DFT results

bare amorphous InGaZnO4, Ga atom (bonded to 2 C, and to O of the surface) of intact adsorbed GaEt3, coverage 0.86 per nm²
functional: PBEsol ΔSCF on r²SCAN+rVV10 geometries
remark: not checked against measurements; one small patch, and a learned potential made the glass; partly dissociated, with a bond stretched by over 18%; at best metastable, as a reacted form is lower
core-level Ga 2p3/2 binding-energy shift (relative to Ga bonded to 3 C in gaseous GaEt3): 0.10 eV